Calculated properties

Within PBEsol on rescaled r2SCAN geometries, an isolated 0.61 nm thick (110) slab of AlNi (No. 221) (slab of 3 atomic layers, ordered H adlayer (8.6 atoms/nm²) on the top surface) (remark: not checked against measurements) is found to have a hydrogen adsorption energy ΔE_ads per adatom (referenced to ½ H2, negative if favorable, without zero-point correction) of -0.47 eV.
a pair of neutral Na and Xe atoms in vacuum (lowest-energy state found, separate α and β spatial orbitals) was studied in scalar-relativistic r2SCAN, where its net number of unpaired spins at a separation of 0.2 Å equals 1, its net number of unpaired spins at a separation of 0.25 Å equals 1, its net number of unpaired spins at a separation of 0.3 Å equals 1, its net number of unpaired spins at a separation of 0.4 Å equals 3, its net number of unpaired spins at a separation of 0.45 Å equals 3 and its net number of unpaired spins at a separation of 0.5 Å equals 3.
Within r2SCAN on HSE06 geometries, the vacancy–O complex (Va_Si–O_C) in 4H-CSi (4H polytype, charge +1, spin 3/2, on the hexagonal site of C and the quasi-cubic site of Si, about Cs symmetry, nucleus: C with 4 Si at 1.88 to 1.90 Å, 2.9 Å from the atom with the most spin, mean of 4 alike) (remark: a state with opposed spins is lower; not HSE06's ground state; in a test radical the isotropic part was over 25% off the all-electron value) is found to have an isotropic HFCC for ¹³C of 7.84 MHz and a b(¹³C) (where A∥ = a + 2b) of 1.72 MHz.
Within HSE06-D3(BJ)//r2SCAN+rVV10, the reaction AsH3(g) → AsH2* + H* (dissociative adsorption) at the two atoms of one dimer (bare Ge and bare Ge) on clean Si(001)-2×1, with its top layer of Ge (2.36 nm² cell) (remark: r2SCAN+rVV10 missed its lab check on barriers) is found to have an activation energy with respect to the adsorbed reactant of 0.84 eV, an energy of the transition state above the separated reactants of -0.18 eV and a ΔE‡_rev of 1.71 eV.